DFT results

Mn5Co [P-62m]; DFT-HSE06; theoretical band gap 0.00 eV
tetragonal Hf₂SnGeO₈ [I4̄m2, #119]; DFT-r2SCAN; electron effective mass m* 0.45 m₀
monoclinic Cu₂Pb₂PBi₃ [C2, #5]; DFT-HSE06; theoretical band gap 0.00 eV
Ti3W3Al2C4 [P3m1], -1.6% uniaxial strain along [0001]; DFT (LDA); volume 11.7 Å3/atom
monoclinic Sn₂S₂SeTe [Cm, #8]; r²SCAN+rVV10; unit cell dimension a 14.12 Å; length of lattice vector b 3.832 Å; c-axis lattice parameter 6.605 Å; D_calc 5.333 g/cm^3; average distance from each atom to its closest neighbor 2.676 Å; conventional unit cell angle β 117.7 °
monoclinic Y₄Co₄InGa [C2, #5], spin polarization neglected; DFT-HSE06; volume 19.0 Å3/atom
tetragonal Pr₂Hf₂O₅S₂ [I4/mmm, #139]; MACE-MPA-0 (machine-learned potential); E_f -3.26 eV atom⁻¹
trigonal Hf₁₀Si₆C [P3̄1m, #162]; DFT-r2SCAN; theoretical band gap 0.00 eV
monoclinic Mn₂TiS₄ [Cm, #8], biaxial ε∥ = -1.6%, (001) plane; DFT-r2SCAN; unit cell dimension a 12.96 Å; length of lattice vector b 3.482 Å; c-axis lattice parameter 6.293 Å; D_calc 3.727 g/cm^3; average distance from each atom to its closest neighbor 2.448 Å; shortest S–neighbor distance in the first coordination shell 2.390 Å
Cd4Sn3S7 [Imm2]; DFT-PBEsol; electronic DOS in a window of about ±0.4 eV centered on the Fermi energy 0.125 states/eV per atom
orthorhombic B₅Al₃PSb₇ [Pmm2, #25]; PET-OMAD-S (machine-learned potential); elastic-constant Debye temperature TD 354.7 K
orthorhombic KCO₂H [Cmcm, #63], biaxial ε∥ = -1%, (100) plane; DFT-HSE06; photon energy at which the absorption coefficient reaches 10 μm⁻¹ 7.319 eV; optical reflectivity at a wavelength of 589 nm 3.817 %; n(589 nm) 1.486; imaginary part of the refractive index at 589 nm 0.000; n(193 nm) 1.677; imaginary part of the refractive index at 193 nm 0.002
monoclinic Sr₂IrInO₆ [C2/m, #12], biaxial ε∥ = +1.5%, (001) plane; r²SCAN-L; electronic DOS in a window of about ±0.2 eV centered on the Fermi energy 0.455 states/eV per atom; spin polarization near the Fermi level -98.79 %; largest local magnetic moment (spin contribution) 1.055 μB
trigonal SnSeO [P3₁, #144]; DFT-PBEsol; elastic-constant Debye temperature TD 162.7 K
cubic CmPt₂ [Fd3̄m, #227], at 6 GPa; DFT-HSE06; net magnetic moment μ 2.37 μB per atom
rhombohedral Gd₂Rh₃Al [R3̄m, #166]; MACE-MPA-0 (machine-learned potential); lowest q = 0 optical phonon frequency ν_opt (minus sign if imaginary) 77.15 1/cm
NbV5C3 [P31m]; DFT-HSE06; theoretical band gap 0.00 eV
tetragonal RbBrF [I4/mmm, #139]; SevenNet-l3i5 (machine-learned potential); c44 4.31 GPa; isotropic Poisson ratio (VRH) 0.325; longitudinal wave velocity of the polycrystalline aggregate 2.794 km s⁻¹; isotropic aggregate VS 1.424 km s⁻¹; elastic-constant Debye temperature TD 155.4 K
rhombohedral LaYO₃ [R3̄, #148], biaxial ε∥ = +0.75%, (112̄0) plane; DFT-PBEsol; electron effective mass m* 0.56 m₀
trigonal NaLiZnTe₂ [P3m1, #156], biaxial ε∥ = -1.5%, (0001) plane; PET-OMAD-S (machine-learned potential); volume 25.1 Å3/atom
trigonal Lu₂CCl₂ [P3̄m1, #164], fixed Sc₂CCl₂ cell; DFT (LDA); theoretical lowest direct bandgap 0.572 eV
monoclinic BaPbSc₄O₈ [Pm, #6]; DFT-r2SCAN; directional harmonic mean hole mass ⟨1/mh*⟩⁻¹ 2.158 m₀
rhombohedral Hf₅Ga₂B₃ [R3̄m, #166]; MACE-MPA-0 (machine-learned potential) (remark: without LO-TO splitting); highest Γ-point phonon frequency 492 1/cm
rhombohedral KF₂H [R3̄m, #166]; DFT-PBEsol; theoretical band gap 6.71 eV